DFT results

Compound & Symmetry & Case & Method & Result \\
\hline
WPt3 & Pmmn & (100) surface, 9.1 Å film & AM05 & density of states N(E) averaged over approximately EF ± 0.2 eV 0.780 states/eV per atom \\
Mn2Pd3Au6 & C2/m & (001) surface, 9.8 Å film & DFT-PBEsol & density of states N(E) averaged over approximately EF ± 0.2 eV 0.401 states/eV per atom; spin polarization near the Fermi level -13.94 %; maximum local spin moment 3.944 μ_B \\